| formula | case | functional | remark | harmonic vibrational frequency [1/cm] |
|---|---|---|---|---|
| hydrogen-terminated germanium (100)-(2×1) with one hydrogen atom at each end of every dimer | band of the symmetric Hf-N stretch of N bonded to two C and Hf (mixed with the rock of CH3 bonded to N; symmetric N-C stretch of CH3 bonded to N; one mode per cell) at the reacting site after the step Ge-H* + Hf(NMe2)4 → Ge-Hf(NMe2)3* + HNMe2, 1.3 nm² cell | rev-vdW-DF2 | the product may have lower forms | 526 |
| β-Si3N4(0001) with 6.0 NH2/nm² and 6.0 NH/nm² | band of the symmetric Mo-F stretch of F bonded to Mo (mixed with the motion of the slab's own bonds; one mode per cell) at the reacting site after the step N-H* + MoF6 → N-MoF5* + HF, 1.5 nm² cell | GGA-PBEsol | such values missed their lab check in r2SCAN+rVV10; other bonds also changed, which the equation doesn't show; the product may have lower forms; less sure, as it couples to atoms that were held | 638 |